According to hybrid DFT (HSE06), zinc-blende AlP [F-43m, no. 216] (-1.2% biaxial strain in the (110) plane) has a calculated energy gap of 2.2 eV. In the lab, unstrained AlP (zincblende, F-43m) shows a band gap of 2.43 eV (300 K, indirect). According to rev-vdW-DF2, WMoSe2Te2 [P3m1, no. 156] (remark: doubtful: the k-points may have missed a band edge, or a crossing of bands) has a calculated energy gap of 0.5 eV.